Simulation summary

[Fe(OH)(H<sub>2</sub>O)<sub>5</sub>]+ in aqueous media, octahedral, quintet by B3LYP-D4/C-PCM with no outer waters -> bond length R(Fe–OH) 1.942 Å, shortest iron–water bond length 2.200 Å, longest Fe–O(H2O) bond 2.263 Å